| formula | space group | system | method | result |
|---|---|---|---|---|
| (110)-oriented C10H8CoN2S2 surface | C2/c | top layer H, then H, C, C, H, CoN, N, CH, C, S and C2S | r²SCAN+rVV10 | outward shift δz of outer H atoms with respect to mid-slab -0.26 Å |
| (100)-oriented Sr3ScSb3 surface | P21/c | top layer SrSb, then Sr | r²SCAN+rVV10 | outward shift δz of outer Sb atoms with respect to mid-slab -0.10 Å; outward shift δz of outer Sr atoms with respect to mid-slab -0.24 Å |
| CuGaAl4Se8 | P-42m | (001) surface, ending in half a plane of Cu over 2 Se | r²SCAN | outward shift δz of outer Cu atoms with respect to mid-slab -1.22 Å |
| (010)-oriented V3GeC surface | Cmcm | top layer Ge, then 2 V | r²SCAN | outward shift δz of outer Ge atoms with respect to mid-slab -0.02 Å |
| (021)-oriented SrAl2SiS6 surface | C2/c | top layer Al, then AlS4 | r²SCAN+rVV10 | outward shift δz of outer Al atoms with respect to mid-slab -1.15 Å |
| (001)-oriented Ba4Ga4SnSe12 surface | P-421c | top layer 2 Se, then 2 Se | r²SCAN+rVV10 | outward shift δz of outer Se atoms with respect to mid-slab -0.02 Å |
| Zr4N5 | C2/m | (31-2) surface, ending in N over Zr4N3 | r²SCAN | outward shift δz of outer N atoms with respect to mid-slab 0.11 Å |
| (20-1)-oriented TaW8Mo3 surface | C2/m | top layer half a layer of Ta, then Mo | r²SCAN | outward shift δz of outer Ta atoms with respect to mid-slab -0.09 Å |
| tokyoite (Ba2MnV2O8(OH)) | - | (10-1)-oriented surface, top layer 2 O (out of BaO2), then Ba (out of BaO2) and 2 V | r²SCAN+U | outward shift δz of outer O atoms with respect to mid-slab -0.11 Å |
| (110)-oriented HfTi3N4 surface | Pm-3m | top layer half a layer of Ti2N2, then HfTiN2 | r²SCAN | outward shift δz of outer Ti atoms with respect to mid-slab -0.30 Å; outward shift δz of outer N atoms with respect to mid-slab -0.08 Å |
| (121)-oriented NiZn4 surface | I4/m | top layer NiZn4, then NiZn4 | r²SCAN | outward shift δz of outer Zn atoms with respect to mid-slab 0.15 Å; outward shift δz of outer Ni atoms with respect to mid-slab -0.16 Å |
| (110)-oriented antiperovskite Ni3InN surface | - | top layer half a layer of Ni, then NiInN | r²SCAN | outward shift δz of outer Ni atoms with respect to mid-slab -0.36 Å |